Computed values

Calculations on Sn₇Co₂La₃ (Cmmm) with PBE yield a formation energy from the elements of -0.57 eV/atom.